Calculations on an intermediate of the gas-phase reaction Ru(C2H5)Cp(CO)2 + C6H5OH → Ru(OC6H5)Cp(CO)2 + C2H6 (singlet, in which the incoming O or N is bound to a CO's carbon; second reactant: a molecular model of a phenolic hydroxyl; surface modeled: an oxidised carbon mask, or a resist) with ωB97X-D3(BJ) yield a hydrogen–carbon distance for the bond that the reaction forms of 1.13 Å and a bond order (Mayer) of the H–C bond formed on going from reactants to products of 0.80.

Calculations on the gas-phase protonolysis TS for Al(CH3)ClF + HF → AlClF2 + CH4 (on the singlet potential energy surface) with ωB97X-D3(BJ) yield an incipient H–C bond distance of 1.59 Å and a Mayer bond order (MBO) of the H–C bond being formed of 0.28.